Compound & System & Functional & Remark & Zinc-67 quadrupolar coupling C_Q [MHz] \\
\hline
InGaZnO4 with an amorphous structure & Zn atom (bonded to 4 O at 1.92 to 2.02 Å), defect-free quenched configuration #7 & r2SCAN with semicore states & such values missed their lab check; a learned potential made the glass; the sign means little, as η is near 1 & 25.7 \\